Calculated properties

Ga<sub>3</sub>RhSc<sub>2</sub> (P6<sub>3</sub>/mmc), substitutional Zn impurity at the Ga site (Zn<sub>Ga</sub>), 1-in-18 replacement
functional: MACE-MPA-0 (machine-learned potential)
energy of substitution: 0.46 eV

SnGe<sub>6</sub>S<sub>3</sub>Te<sub>4</sub> (Cm), substitutional I impurity at the S site (I<sub>S</sub>) (next to 3 Ge), 1-in-6 replacement
functional: DFT (PBEsol)
energy of substitution: 0.63 eV

Al<sub>2</sub>Ga<sub>3</sub>BAs<sub>6</sub> (P1), substitutional Pb impurity at the Al site (Pb<sub>Al</sub>) (site 1 of 2), 1-in-4 replacement
functional: DFT-LDA
remark: doubtful: it includes the strain energy of another functional's geometry
energy of substitution: 2.02 eV

GaCu<sub>2</sub>Ti<sub>3</sub> (P4/mmm), substitutional Hg impurity at the Ga site (Hg<sub>Ga</sub>), 1-in-4 replacement
functional: HSE06 hybrid DFT
remark: doubtful: it includes the strain energy of another functional's geometry
energy of substitution: 1.35 eV

Cs2RbInI4 (P2/m), S substituting for I (next to 3 Cs, 1 In and 2 Rb), 1 in 16
functional: r2SCAN+rVV10
remark: doubtful: it includes the strain energy of another functional's geometry
energy of substitution: 1.67 eV

In<sub>2</sub>Sc<sub>3</sub>YN<sub>6</sub> (P-3m1), substitutional Sn impurity at the In site (Sn<sub>In</sub>), 1-in-8 replacement
functional: DFT (PBEsol)
energy of substitution: 0.30 eV

Al<sub>4</sub>In<sub>3</sub>P<sub>6</sub>As (Cm), substitutional B impurity at the Al site (B<sub>Al</sub>) (site 3 of 4), 1-in-12 replacement
functional: r2SCAN+rVV10
energy of substitution: 2.17 eV

Sn<sub>8</sub>Ge<sub>7</sub>Si (P1), substitutional P impurity at the Ge site (P<sub>Ge</sub>) (site 6 of 7), 1-in-14 replacement
functional: r2SCAN meta-GGA
energy of substitution: 0.47 eV

Pt3Al (P4/mbm), Pb substituting for Al, 1 in 8
functional: DFT (PBEsol)
energy of substitution: 2.79 eV

NiPdSr<sub>2</sub>As<sub>4</sub> (Pm), substitutional Cu impurity at the Pd site (Cu<sub>Pd</sub>), 1-in-4 replacement
functional: r2SCAN+SOC
remark: doubtful: it includes the strain energy of another functional's geometry
energy of substitution: 0.74 eV

Ta3Sn (P4/mmm), As substituting for Sn, 1 in 8
functional: r2SCAN+rVV10
energy of substitution: -0.14 eV

Al<sub>4</sub>Ni<sub>2</sub>Co (R-3m), substitutional Cu impurity at the Ni site (Cu<sub>Ni</sub>), 1-in-8 replacement
functional: SevenNet-l3i5 (machine-learned potential)
energy of substitution: 0.99 eV

InGa3AsSb3 (Pm), Ge substituting for Sb (site 2 of 3), 1 in 12
functional: HSE06 hybrid DFT
energy of substitution: 0.67 eV

orthorhombic silicon diarsenide, substitutional Al impurity at the Si site (Al<sub>Si</sub>) (site 1 of 2), 1-in-16 replacement
functional: HSE06+D3(BJ)
energy of substitution: 0.23 eV

Al<sub>3</sub>In<sub>4</sub>P<sub>3</sub>As<sub>4</sub> (Cm), substitutional Hg impurity at the Al site (Hg<sub>Al</sub>) (site 2 of 3), 1-in-9 replacement
functional: r2SCAN meta-GGA
energy of substitution: 2.11 eV

Ni<sub>3</sub>Pt<sub>5</sub>Ge<sub>7</sub>Si (Pm), substitutional Al impurity at the Ge site (Al<sub>Ge</sub>) (site 7 of 7), 1-in-21 replacement
functional: DFT (PBEsol)
energy of substitution: -0.71 eV

Zn<sub>5</sub>Hf<sub>4</sub>Sc (P4/mmm), substitutional Ti impurity at the Sc site (Ti<sub>Sc</sub>), 1-in-4 replacement
functional: PET-OMat-S (machine-learned potential)
energy of substitution: 0.45 eV

Hg<sub>2</sub>Yb (P6/mmm), substitutional Ta impurity at the Yb site (Ta<sub>Yb</sub>), 1-in-12 replacement
functional: PET-OMat-S (machine-learned potential)
energy of substitution: 3.21 eV

Ag2HgSnSe2Te2 (C2), Pb substituting for Ag, 1 in 8
functional: vdW-DF-cx
remark: doubtful: it includes the strain energy of another functional's geometry
energy of substitution: 0.02 eV

AlCo<sub>2</sub>Ta (Fm-3m), substitutional Sb impurity at the Ta site (Sb<sub>Ta</sub>), 1-in-8 replacement
functional: PET-OMat-S (machine-learned potential)
energy of substitution: 1.48 eV

GeSi<sub>3</sub>C<sub>3</sub>Sn (C2), substitutional P impurity at the C site (P<sub>C</sub>) (site 4 of 4), 1-in-12 replacement
functional: DFT (PBEsol)
energy of substitution: -0.78 eV

NbTa<sub>5</sub>N<sub>3</sub> (R3), substitutional Ti impurity at the Ta site (Ti<sub>Ta</sub>) (site 3 of 3), 1-in-20 replacement
functional: r2SCAN meta-GGA
energy of substitution: -1.14 eV

HfTi4Te10 (P-3m1), Se substituting for Te (site 5 of 5), 1 in 30
functional: rVV10
energy of substitution: -0.58 eV

CaZrSi2O7 (C2), B substituting for Si, 1 in 6
functional: DFT (PBEsol)
remark: doubtful: two programs disagree under PBEsol
energy of substitution: 4.03 eV